crystal	space group	method	d_min(O–first shell) [Å]	longest O bond length in the first coordination shell [Å]
HfVO4	Pc	r²SCAN	1.808	2.289